DFT results

| Compound | Case | Method | Remark | Stable charge state q at EF = EV (amorphous In3GaZn2O8) [e] | q(EF = E_CBM), a-In3GaZn2O8 [e] |
|---|---|---|---|---|---|
| near-interface oxygen vacancy in a-HfO2/a-In3GaZn2O8 | 0.5 Å into the amorphous In3GaZn2O8 from interface 1 | TASK | one site in one model; shallow levels aren't counted; a lower structure may be missing | 2 | 0.00 |
| an O vacancy with 2 N in place of 2 O beside it near the interface of amorphous Al2O3 on amorphous In3GaZn2O8 | 0.4 Å into the amorphous In3GaZn2O8 from interface 1 | HISS | one site in one model; shallow levels aren't counted; includes a wider rearrangement of the stack | 4 | 0.00 |